Computed values

With MS-PBEl, we obtain for AgLaSn in I4/mmm (remark: doubtful: it includes the strain energy of another functional's geometry) a formation energy from the elements of -0.56 eV atom⁻¹.
Calculations on VW in Cmmm with LDA yield a V/N of 14.0 Å3/atom.
With PBEsol, we obtain for F2GePb2Te2 in P-4m2 a lowest ω_opt(Γ) (< 0 if imaginary) of 23.27 cm⁻¹.
Calculations on CdHgSe3Zn in Cc (+1% uniaxial strain along [010]) with HSE06 (remark: without LO-TO splitting) yield a maximum zone-center phonon frequency (no LO-TO splitting) of 202 cm⁻¹.